Crystal; Space group; Theory; Shear modulus [GPa]; Young's modulus [GPa]
ZrPtSb; Pnma, #62; r²SCAN; 29; 83
Gd2Rh3Ga; R-3m, #166; r²SCAN; 49; 132
AgAu; I41/amd; r²SCAN; 28; 78
LiGd5Tl2N2; P4/mmm, #123; r²SCAN; 55; 134
CaScAu2Si2; P-6m2; r²SCAN; 54; 135
RbBe2CN3; C2/c, #15; r2SCAN+rVV10; 41; 103
Ru3As4Te2; P21/c, #14; r²SCAN; 99; 241
TiV2Si6; C222, #21; r²SCAN; 151.2; 352
BaNi2Al9; P6/mmm; r²SCAN; 53; 131
TmPt2In; Fm-3m, #225; GGA-PBE; 28.1; 79
Ti3FeCo2; P-3m1, #164; r²SCAN; 90; 226
NaW2O6; Fm-3m, #225; r²SCAN; 130.4; 333
TlSbO3; P-31c, #163; r2SCAN+rVV10; 26; 65
silver indium telluride (AgInTe2); Pna21, #33; r2SCAN+rVV10; 13; 36
2H-AuAlO2; P63/mmc; r2SCAN+rVV10; 78; 206
LaIrPbH2; P63/mmc, #194; r²SCAN; 32; 86